- K3ZnH5 (I4/mcm), electrons: HSE06 with spin–orbit coupling Seebeck coefficient at 600 K and a carrier concentration of 1e+18 cm⁻³ -652 μV K⁻¹, Seebeck coefficient at 600 K and a carrier concentration of 1e+19 cm⁻³ -454 μV K⁻¹, Seebeck coefficient at 600 K and a carrier concentration of 1e+20 cm⁻³ -260 μV K⁻¹, Seebeck coefficient at 600 K and a carrier concentration of 1e+21 cm⁻³ -96 μV K⁻¹
- Pb2ZrTiO6 (R3m), Zr 3d5/2 core level: HSE06 binding energy below the valence band edge 178.22 eV
- triclinic NiRhBO₅ (P1̄, No. 2): r²SCAN+U (remark: without LO-TO splitting) ω_max(Γ) 883 cm-1
- monoclinic Ba₂FeScO₅ (P2₁/m, No. 11): r²SCAN+U mean on-site interatomic force constant (IFC) for Ba 100 N/m, mean on-site interatomic force constant (IFC) for Fe 359 N/m, mean on-site interatomic force constant (IFC) for Sc 238 N/m, mean on-site interatomic force constant (IFC) for O 155 N/m
- Cu3NbO4 (I-42m): r²SCAN with spin–orbit coupling (remark: The undoped crystal's own electrons and holes change the coefficient by 10 μV/K or more up to 10²¹ per cm³ at 300 K, up to 10²¹ at 600 K and up to 10²¹ at 900 K, and the second set's often at heavier doping and lower temperature too. Those values, of which some even have their sign reversed, hang on the overlap, and on giving electrons and holes the same relaxation time. r2SCAN can close a real gap. HSE06 gives these bands a gap of 1.35 eV) S_undoped(300 K) with DOS scattering -71 μV K⁻¹, S_undoped(600 K) with DOS scattering -76 μV K⁻¹, S_undoped(900 K) with DOS scattering -75 μV K⁻¹
- monoclinic Sr₂Al(CO₃)F₅ (P2₁/c, No. 14), T = 300 K: r²SCAN single-grain lattice thermal conductivity κ_l (a axis, 100 nm grain) 1.4 W/(m K), phonon thermal conductivity in the b direction inside one 100 nm grain 1.2 W/(m K), single-grain lattice thermal conductivity κ_l (c axis, 100 nm grain) 1.6 W/(m K)
- PtVO4 (I41md): r²SCAN and HSE06 max. polar LO freq. 771 cm-1
- FeB-type YPt: r²SCAN ΔV_ZP/V_static 0.26 % of volume, volume V at T = 300 K 22.27 Å³/atom, mass density at 300 K 10.59 g/cc, B_static 108 GPa, bulk modulus B at 0 K 108 GPa, bulk modulus B at 300 K 105 GPa